DFT results

CH2CH* + O* -> CH2C* + OH* on Ru (0001) / harmonic transition-state theory on rev-vdW-DF2 (remark: this method missed its lab check on barriers) / log10 of the forward rate constant in s⁻¹ at 200 °C, per site at unit coverages 0.4 / log10 of the forward rate constant in s⁻¹ at 300 °C, per site at unit coverages 2.7 / log10 of the forward rate constant in s⁻¹ at 400 °C, per site at unit coverages 4.3 / log10 of the reverse reaction rate per site in s⁻¹ at unit coverages and 300 °C 4.3